Calculated properties

Task: estimate the r2SCAN+rVV10 on rescaled r2SCAN geometries result for Cl migration by the interstitial mechanism in RuAl in Pm-3m (remark: not checked against measurements; the small cell strains the saddle, raising its energy).
Answer: migration barrier for 3D diffusion without ZPE correction 1.46 eV and E_m for 3D diffusion (incl. r2SCAN ZPE) 1.45 eV

Q: What does DFT-r2SCAN give for interstitial fluorine diffusion in dinickel silicide in Pnma, orthorhombic (remark: not checked against measurements)?
A: The migration barrier for 3D diffusion without ZPE correction is 0.75 eV and the 3D migration energy barrier E_m with zero-point correction is 0.72 eV.

Q: What does RPBE on rescaled r2SCAN geometries give for interstitial chlorine diffusion in copper in Fm3̄m, cubic (remark: not checked against measurements; the small cell strains the interstitial, raising its energy; the small cell strains the saddle, raising its energy)?
A: The migration barrier for 3D diffusion without ZPE correction is 0.20 eV and the E_m for 3D diffusion (incl. r2SCAN ZPE) is 0.20 eV.

Task: estimate the r2SCAN+rVV10 on rescaled r2SCAN geometries result for interstitial sulfur diffusion in titanium aluminide in P4/mmm, tetragonal (remark: not checked against measurements; run without spin, though r2SCAN would give the crystal moments).
Answer: migration barrier for 3D diffusion without ZPE correction 2.00 eV and E_m for 3D diffusion (incl. r2SCAN ZPE) 1.97 eV

Task: estimate the DFT-r2SCAN result for interstitial sulfur diffusion in IrAl in Pm3̄m, cubic (remark: not checked against measurements; the real crystal is probably full of vacancies, unlike this ideal one; the small cell strains the interstitial, raising its energy; the small cell strains the saddle, raising its energy).
Answer: migration barrier for 3D diffusion without ZPE correction 0.76 eV and 3D migration energy barrier E_m with zero-point correction 0.75 eV

Q: What does r2SCAN on rescaled RPBE geometries give for H migration by the interstitial mechanism in Fe in Im-3m (ferromagnetic) (remark: the same calculation in RPBE missed its lab check on activation energies; this functional tends to overestimate metals' moments)?
A: The migration barrier for 3D diffusion without ZPE correction is 0.09 eV and the migration energy E_m for three-dimensional diffusion including RPBE ZPE is 0.05 eV.

Task: estimate the DFT-r2SCAN result for interstitial fluorine diffusion in titanium disilicide in Cmcm, orthorhombic (remark: not checked against measurements).
Answer: migration barrier for 3D diffusion without ZPE correction 0.75 eV and 3D migration energy barrier E_m with zero-point correction 0.72 eV

Q: What does RPBE on rescaled r2SCAN geometries give for interstitial fluorine diffusion in molybdenum in Im3̄m, cubic (remark: not checked against measurements)?
A: The migration barrier for 3D diffusion without ZPE correction is 0.19 eV and the E_m for 3D diffusion (incl. r2SCAN ZPE) is 0.16 eV.